Relaxed structures from a DFT study of F on O's site next to Si on Hf's site in HfZrO4 (Pc); polar orthorhombic phase, Hf and Zr in alternate (001) planes, at a 4-fold site of O

They can include metastable forms, forms that only their symmetry keeps from distorting, and reference structures, such as a clean host or a free molecule. Many lattices were held, and may come from another functional. Learned potentials proposed many of the starting structures, and made any amorphous part.

A supercell with the defect (1 F, 15 Hf, 63 O, 1 Si and 16 Zr atoms, charge -1), relaxed in r2SCAN:
96
Lattice="10.5309 0 -0.0159 -0.0154 5.0511 10.1562 5.2654 -10.1022 -0.008" pbc="T T T"
Hf 5.463 -8.928 0.021
Hf 13.315 -6.219 0.022
Hf 10.671 -3.876 -0.007
Hf 2.821 -1.176 0.005
Hf 8.115 -1.126 0.002
Hf 8.139 -6.293 0.079
O 11.894 -5.269 1.244
O 6.769 -5.369 1.318
O 3.919 -4.917 1.31
O 9.337 -4.892 1.274
O 1.43 -0.228 1.273
O 6.709 -0.184 1.252
O 4.073 0.184 1.256
O 9.347 0.153 1.267
O 5.976 -2.861 1.584
O 5.955 -7.964 1.848
O 11.239 -7.945 1.797
O 13.888 -7.297 1.785
O 11.223 -2.904 1.809
O 8.607 -2.205 1.781
O 3.32 -2.148 1.832
O 8.655 -7.272 1.864
Zr 5.1 -6.173 2.463
Zr 7.71 -3.919 2.49
Zr 13.028 -3.899 2.481
Zr 5.108 -1.204 2.509
Zr 10.374 -1.221 2.543
Zr 2.456 1.162 2.538
Zr 7.749 1.176 2.547
Zr 10.398 -6.247 2.555
O 6.47 -5.222 3.83
O 11.78 -5.241 3.805
O 9.115 -4.86 3.803
O 3.872 -4.84 3.842
O 1.214 -0.188 3.821
O 6.474 -0.196 3.812
O 3.861 0.19 3.795
O 9.108 0.171 3.825
O 12.433 -7.907 4.345
O 15.063 -7.24 4.339
O 7.13 -2.834 4.295
O 12.422 -2.849 4.349
O 4.539 -2.193 4.319
O 9.816 -7.217 4.403
O 9.782 -2.19 4.376
O 1.919 2.179 4.4
Hf 13.35 -6.221 5.045
Hf 2.797 -1.167 5.047
Hf 8.064 -6.217 5.078
Hf 5.427 -3.863 5.094
Hf 10.709 -3.87 5.056
Hf 8.034 -1.175 5.078
Hf 5.428 1.17 5.067
Hf 10.684 1.184 5.053
O 6.684 -5.226 6.342
O 11.948 -5.23 6.317
O 14.579 -4.885 6.332
O 9.308 -4.842 6.322
O 11.921 -0.214 6.318
O 6.648 -0.148 6.342
O 4.021 0.217 6.296
O 9.286 0.204 6.34
O 3.345 -2.208 6.809
O 5.937 -2.873 6.914
O 11.202 -2.883 6.885
O 8.556 -2.168 6.879
O 0.645 2.168 6.885
O 5.941 2.195 6.879
O 3.303 2.91 6.938
O 8.563 2.872 6.879
Zr 10.368 -6.208 7.583
Zr 15.639 -6.226 7.6
Zr 7.723 -3.86 7.636
Zr 12.992 -3.865 7.596
Zr 4.989 -1.157 7.645
Zr 10.339 -1.17 7.606
Zr 2.425 1.172 7.61
Zr 7.72 1.21 7.604
F 6.795 -0.675 8.709
O 3.562 -0.073 8.716
O 6.482 -5.265 8.893
O 11.778 -5.231 8.868
O 9.126 -4.859 8.873
O 14.396 -4.838 8.882
O 11.616 -0.148 8.885
O 9.06 0.212 8.928
O 12.437 -2.864 9.408
O 9.821 -2.206 9.436
O 7.177 2.242 9.431
O 9.801 2.874 9.416
O 4.583 -2.19 9.463
O 1.933 2.173 9.469
O 4.65 2.988 9.534
O 7.243 -2.986 9.565
Hf 10.712 -3.896 10.137
Si 5.607 1.652 10.059

A supercell with the defect (1 F, 15 Hf, 63 O, 1 Si and 16 Zr atoms, charge -1), relaxed in HSE06:
96
Lattice="10.5309 0 -0.0159 -0.0154 5.0511 10.1562 5.2654 -10.1022 -0.008" pbc="T T T"
Hf 5.461 -8.927 0.031
Hf 10.723 -8.935 -0.008
Hf 13.323 -6.228 0.035
Hf 10.668 -3.874 -0.001
Hf 2.822 -1.18 0.014
Hf 8.113 -1.137 0.014
Hf 8.125 -6.29 0.081
O 11.898 -5.264 1.244
O 6.782 -5.369 1.349
O 3.913 -4.946 1.34
O 9.342 -4.902 1.274
O 1.446 -0.216 1.279
O 6.722 -0.168 1.255
O 9.363 0.133 1.273
O 4.083 0.174 1.262
O 5.995 -2.833 1.588
O 5.969 -7.953 1.834
O 11.251 -7.931 1.79
O 8.666 -7.289 1.84
O 13.907 -7.329 1.765
O 11.237 -2.892 1.794
O 3.331 -2.167 1.822
O 8.622 -2.223 1.769
Zr 5.101 -6.181 2.481
Zr 7.707 -3.918 2.5
Zr 13.024 -3.905 2.487
Zr 5.101 -1.205 2.518
Zr 10.374 -1.228 2.55
Zr 2.456 1.164 2.546
Zr 10.389 -6.251 2.558
Zr 7.747 1.175 2.555
O 6.455 -5.209 3.839
O 11.766 -5.234 3.805
O 9.1 -4.876 3.803
O 1.201 -0.178 3.822
O 6.459 -0.186 3.813
O 3.843 0.177 3.798
O 9.096 0.158 3.826
O 3.857 -4.85 3.852
O 12.429 -7.899 4.333
O 15.056 -7.25 4.323
O 7.125 -2.827 4.286
O 12.414 -2.843 4.331
O 4.532 -2.202 4.309
O 7.177 -7.912 4.373
O 9.808 -7.231 4.386
O 9.776 -2.204 4.36
Hf 8.066 -6.224 5.09
Hf 13.35 -6.224 5.053
Hf 5.424 -3.86 5.101
Hf 10.709 -3.867 5.063
Hf 2.793 -1.175 5.052
Hf 8.035 -1.182 5.083
Hf 5.43 1.173 5.077
Hf 10.687 1.189 5.06
O 11.96 -5.221 6.324
O 9.323 -4.857 6.326
O 14.591 -4.895 6.342
O 11.935 -0.202 6.321
O 6.67 -0.133 6.341
O 4.036 0.198 6.3
O 9.304 0.194 6.344
O 6.697 -5.215 6.351
O 3.35 -2.225 6.798
O 5.946 -2.861 6.899
O 11.212 -2.869 6.87
O 8.566 -2.179 6.869
O 0.663 2.186 6.87
O 5.952 2.205 6.875
O 3.32 2.892 6.929
O 8.581 2.857 6.86
Zr 10.368 -6.206 7.595
Zr 15.641 -6.227 7.609
Zr 7.721 -3.856 7.644
Zr 12.986 -3.865 7.609
Zr 4.978 -1.177 7.644
Zr 10.339 -1.172 7.613
Zr 2.427 1.169 7.619
Zr 7.73 1.219 7.599
F 6.754 -0.637 8.721
O 3.556 -0.092 8.714
O 6.467 -5.252 8.897
O 11.758 -5.207 8.868
O 9.107 -4.861 8.873
O 14.377 -4.856 8.886
O 11.6 -0.127 8.875
O 9.041 0.202 8.925
O 12.422 -2.846 9.392
O 4.569 -2.213 9.439
O 9.808 -2.208 9.423
O 7.165 2.262 9.401
O 9.795 2.861 9.399
O 7.226 -2.967 9.539
O 1.933 2.183 9.453
O 4.65 3.008 9.53
Si 5.597 1.665 10.069

A supercell with the defect (1 F, 15 Hf, 63 O, 1 Si and 16 Zr atoms, charge -1), relaxed in PBEsol:
96
Lattice="10.5309 0 -0.0159 -0.0154 5.0511 10.1562 5.2654 -10.1022 -0.008" pbc="T T T"
Hf 5.458 -8.928 0.016
Hf 13.321 -6.217 0.011
Hf 10.677 -3.877 -0.01
Hf 2.821 -1.174 0.006
Hf 8.107 -1.144 0
Hf 8.13 -6.284 0.073
O 11.895 -5.27 1.247
O 6.761 -5.349 1.324
O 3.92 -4.919 1.318
O 9.337 -4.887 1.277
O 1.429 -0.221 1.279
O 6.707 -0.181 1.258
O 9.346 0.149 1.269
O 4.066 0.194 1.265
O 5.996 -2.836 1.631
O 5.963 -7.952 1.834
O 11.241 -7.943 1.798
O 13.898 -7.306 1.769
O 11.233 -2.898 1.8
O 3.327 -2.152 1.829
O 8.619 -2.21 1.779
O 8.652 -7.266 1.857
Zr 5.098 -6.172 2.468
Zr 10.393 -6.244 2.548
Zr 7.71 -3.916 2.5
Zr 13.023 -3.901 2.479
Zr 5.102 -1.187 2.515
Zr 10.371 -1.22 2.538
Zr 2.453 1.165 2.536
Zr 7.749 1.176 2.541
O 6.474 -5.227 3.836
O 11.782 -5.244 3.805
O 9.12 -4.862 3.808
O 3.876 -4.836 3.844
O 1.214 -0.188 3.822
O 6.477 -0.197 3.817
O 3.859 0.196 3.799
O 9.111 0.173 3.825
O 12.438 -7.912 4.344
O 15.065 -7.238 4.327
O 12.424 -2.856 4.341
O 7.141 -2.846 4.311
O 4.543 -2.184 4.323
O 9.82 -7.217 4.397
O 9.787 -2.19 4.37
O 1.919 2.177 4.392
Hf 13.354 -6.218 5.041
Hf 2.795 -1.167 5.04
Hf 8.07 -6.22 5.079
Hf 5.43 -3.864 5.089
Hf 10.711 -3.874 5.056
Hf 8.041 -1.175 5.077
Hf 5.433 1.169 5.068
Hf 10.687 1.184 5.051
O 11.948 -5.237 6.326
O 14.578 -4.884 6.339
O 9.308 -4.845 6.332
O 6.654 -0.153 6.349
O 11.922 -0.216 6.324
O 4.02 0.209 6.297
O 9.292 0.202 6.344
O 6.683 -5.231 6.35
O 3.339 -2.213 6.806
O 5.939 -2.878 6.91
O 11.204 -2.886 6.883
O 8.559 -2.167 6.883
O 0.65 2.169 6.881
O 5.941 2.183 6.894
O 3.31 2.901 6.935
O 8.573 2.869 6.868
Zr 10.365 -6.213 7.592
Zr 15.639 -6.225 7.598
Zr 7.722 -3.864 7.63
Zr 12.988 -3.874 7.599
Zr 4.98 -1.176 7.62
Zr 10.338 -1.174 7.607
Zr 2.426 1.166 7.607
Zr 7.729 1.214 7.598
F 6.737 -0.598 8.741
O 3.597 -0.05 8.724
O 6.478 -5.26 8.898
O 11.776 -5.235 8.873
O 9.119 -4.85 8.877
O 14.389 -4.85 8.884
O 11.631 -0.155 8.886
O 9.062 0.2 8.922
O 12.434 -2.865 9.401
O 4.568 -2.199 9.438
O 9.819 -2.2 9.438
O 7.175 2.214 9.426
O 9.8 2.867 9.404
O 7.228 -2.963 9.535
O 1.935 2.172 9.461
O 4.652 3.009 9.539
Hf 10.712 -3.894 10.137
Si 5.575 1.631 10.11

A supercell with the defect (1 F, 15 Hf, 63 O, 1 Si and 16 Zr atoms, charge -1), relaxed in RPBE:
96
Lattice="10.5309 0 -0.0159 -0.0154 5.0511 10.1562 5.2654 -10.1022 -0.008" pbc="T T T"
Hf 5.457 -8.929 0.006
Hf 13.327 -6.207 -0.002
Hf 2.82 -1.177 -0.003
Hf 8.104 -1.145 -0.012
Hf 8.135 -6.285 0.073
O 11.89 -5.281 1.241
O 6.743 -5.347 1.294
O 3.929 -4.885 1.289
O 9.328 -4.874 1.271
O 1.41 -0.236 1.267
O 6.693 -0.196 1.251
O 4.051 0.207 1.254
O 9.328 0.17 1.26
O 5.969 -2.865 1.645
O 11.224 -7.959 1.823
O 13.876 -7.273 1.801
O 11.215 -2.912 1.823
O 8.598 -2.19 1.802
O 5.947 -7.962 1.855
O 8.635 -7.247 1.887
O 3.307 -2.131 1.856
Zr 5.099 -6.16 2.45
Zr 10.397 -6.241 2.546
Zr 7.708 -3.915 2.484
Zr 13.026 -3.9 2.472
Zr 5.103 -1.187 2.502
Zr 10.367 -1.215 2.528
Zr 2.45 1.16 2.525
Zr 7.75 1.175 2.531
O 11.795 -5.257 3.795
O 6.487 -5.241 3.817
O 3.889 -4.823 3.825
O 9.132 -4.844 3.797
O 1.226 -0.202 3.81
O 6.49 -0.211 3.805
O 3.873 0.212 3.786
O 9.122 0.188 3.813
O 15.086 -7.217 4.35
O 7.159 -2.862 4.326
O 4.561 -2.167 4.339
O 9.841 -7.195 4.421
O 12.443 -2.876 4.364
O 9.805 -2.169 4.389
O 1.938 2.158 4.413
O 7.191 2.17 4.375
Hf 13.355 -6.218 5.032
Hf 10.708 -3.876 5.05
Hf 2.796 -1.166 5.032
Hf 10.687 1.184 5.045
Hf 8.068 -6.217 5.068
Hf 5.433 -3.865 5.082
Hf 8.041 -1.172 5.071
Hf 5.433 1.167 5.058
O 11.932 -5.252 6.317
O 6.67 -5.243 6.338
O 14.564 -4.871 6.326
O 9.293 -4.834 6.325
O 6.635 -0.17 6.345
O 11.91 -0.229 6.316
O 4.005 0.224 6.289
O 9.276 0.216 6.337
O 3.329 -2.199 6.826
O 5.928 -2.891 6.933
O 11.192 -2.899 6.907
O 8.55 -2.158 6.901
O 5.924 2.165 6.915
O 11.166 2.154 6.891
O 8.554 2.886 6.895
O 3.293 2.917 6.957
Zr 10.361 -6.217 7.585
Zr 15.637 -6.222 7.588
Zr 7.722 -3.867 7.623
Zr 12.986 -3.876 7.587
Zr 4.985 -1.164 7.616
Zr 10.339 -1.168 7.598
Zr 2.432 1.164 7.599
Zr 7.721 1.215 7.599
F 6.748 -0.611 8.737
O 3.626 -0.017 8.726
O 6.492 -5.276 8.884
O 11.788 -5.255 8.862
O 9.135 -4.844 8.867
O 14.403 -4.835 8.871
O 11.652 -0.175 8.879
O 9.078 0.211 8.911
O 12.458 -2.884 9.423
O 9.817 2.885 9.426
O 4.588 -2.174 9.461
O 9.839 -2.185 9.456
O 1.949 2.151 9.483
O 7.191 2.185 9.458
O 7.25 -2.983 9.559
O 4.658 2.997 9.555
Hf 10.714 -3.897 10.128
Hf 10.668 1.172 10.138
Si 5.57 1.604 10.107
